| crystal | case | functional | remark | ¹³⁹La isotropic hyperfine coupling constant [MHz] | anisotropic ¹³⁹La hyperfine coupling constant b (A∥ = a + 2b) [MHz] |
|---|---|---|---|---|---|
| hexagonal lanthanum oxide | Hf replacing La complexed with a La vacancy defect (Hf_La–Vac_La), charge +1, spin 1/2, about C1 symmetry, nucleus: La with 7 O at 2.28 to 2.80 Å, 4.0 Å from the atom with the most spin | PBEsol on HSE06 geometries | a lower, rearranged state exists; the isotropic part lacks core polarization | -5.10 | 0.96 |